| Compound | Space group | System | Method | Remark | Result | experiment |
|---|---|---|---|---|---|---|
| IrB₂ | #59 | (100)-oriented surface, 7.8 Å thick | r²SCAN | - | mean distance to the nearest neighbour 1.878 Å; distance between the film's outermost nuclei 6.131 Å; shortest distance between two atoms 1.704 Å | - |
| CrNi₇ | #187 | Pd_Ni (site 3 of 3), 1-in-21 replacement | GGA-PBEsol | - | density of states within about 0.4 eV of the Fermi level 1.775 states/eV per atom; spin polarisation near the Fermi level 3.46 %; largest spin moment on one atom 1.240 μB | - |
| CuGaSnSe4 | I-4 | Zn substituting for Ga, 1 in 5 | GGA-PBEsol | - | calculated widest gap near the Fermi level 0.314 eV; calculated gap between filled and empty levels 0.000 eV | undoped CuGaSnSe4 (tetragonal): band gap 1.42 eV |
| Ti₂ZnSn | #123 | Sb_Sn, 1-in-8 replacement | r²SCAN+SOC | - | density of states within about 0.4 eV of the Fermi level 0.694 states/eV per atom | - |
| DyNiSi₂ | #63 | - | GGA-PBEsol | not the ground state | magnetic moment 1.20 μB/atom | - |
| Ag₂ZnSiTe₄ | #121 | Al_Si, 1-in-5 replacement | r²SCAN | doubtful | substitution energy -1.22 eV | - |
| CrP2 | - | (100) film, about 7 Å thick | BEEF-vdW | - | work function 4.89 eV | - |
| MgZnGeO₄ | #74 | - | DFT-LDA | doubtful: it includes the strain energy of another functional's geometry | formation energy -2.24 eV/atom | - |
| BaPtZnIn | #160 | - | GGA-PBEsol | without LO-TO splitting | highest zone-center phonon 187 cm-1 | - |
| CaLaPt2Ni6B2 | P6/mmm | neutral Ca-on-Pt antisite, 36-atom cell | r²SCAN | - | mean outward shift of the defect site's first shell of neighbours 0.091 Å; largest shift of a host atom 0.223 Å | - |
| Ir4PbGe3 | Pm | - | DFT-LDA | - | density of states within about 0.4 eV of the Fermi level 0.438 states/eV per atom | - |
| TiMoSiC₃ | #156 | B_C (site 1 of 6), 1-in-18 replacement | r²SCAN+rVV10+SOC | - | density of states within about 0.4 eV of the Fermi level 0.257 states/eV per atom | - |